Task: estimate the PBEsol result for Sb at the Te position (Sb_Te) in AlNaSTe in #25 (site fraction 1/8) (remark: doubtful: the moment doesn't fit the electron count, so bands are partly filled on this k-mesh).
Answer: net spin moment of the cell 0.811 μB and largest spin moment on one atom 0.182 μB